compound	space group	theory	remark	result
CsNiF$_{5}$	Immm, No. 71	r2SCAN+rVV10	the magnetic order is undecided	largest local moment 0.49 μB; magnetization 0.06 T; energy of the lowest non-ferromagnetic order relative to the ferromagnetic state 1 meV per magnetic atom
Ga$_{2}$Se$_{2}$S	Imm2, No. 44	HSE	-	calculated band gap 2.44 eV